{"formula": "rhombohedral MgY3Zn4", "sg": "R-3m", "case": "In dopant on a Mg site, 1 in 4", "xc": "r²SCAN+rVV10", "remark": "doubtful: it includes the strain energy of another functional's geometry", "substitution energy E_sub [eV]": -0.20}
{"formula": "hexagonal YRh3B2", "sg": "P6/mmm", "case": "N dopant on a B site, 1 in 12", "xc": "vdW-DF", "remark": "doubtful: it includes the strain energy of another functional's geometry", "substitution energy E_sub [eV]": 1.88}
{"formula": "monoclinic In4PAs3", "sg": "Pm", "case": "Se dopant on a P site, 1 in 4", "xc": "PET-MAD-S 1.6+D3(BJ) (machine-learned potential)", "substitution energy E_sub [eV]": -0.66}
{"formula": "rhombohedral MgSc2Au4Al", "sg": "R-3m", "case": "In dopant on a Mg site, 1 in 4", "xc": "DFT-PBEsol", "substitution energy E_sub [eV]": 0.34}
{"formula": "tetragonal Au4InBiSb2", "sg": "I4/mmm", "case": "As dopant on a Bi site, 1 in 4", "xc": "DFT-HSE06", "substitution energy E_sub [eV]": 0.26}
{"formula": "hexagonal Ba2Cu6P3", "sg": "P-62m", "case": "Ca dopant on a Ba site, 1 in 6", "xc": "DFT-r2SCAN", "substitution energy E_sub [eV]": 0.60}
{"formula": "monoclinic Nb6C5", "sg": "C2/m", "case": "Ta substituting for Nb (site 1 of 2), 1 in 18", "xc": "DFT-HSE06", "substitution energy E_sub [eV]": -0.08}
{"formula": "tetragonal Ta2MoZn", "sg": "P4/mmm", "case": "Ga dopant on a Zn site, 1 in 8", "xc": "DFT-r2SCAN", "substitution energy E_sub [eV]": -0.55}